First-principles data

Formula & Space group & Case & Method & Remark & V/N [Å³/atom] \\
\hline
In$_{2}$Au$_{2}$Ag & P-3m1 & - & r²SCAN & - & 21.2 \\
TiPd$_{2}$ & I4/mmm & uniaxial strain ∥ [100]: +2% & LAK & - & 16.1 \\
Ca$_{2}$MgAl$_{2}$Se$_{6}$ & P1 & - & HSE06 & - & 30.0 \\
Gd3ScO & Pm-3m & +1.2% biaxial strain in the (001) plane & HSE06 & not the ground state & 25.0 \\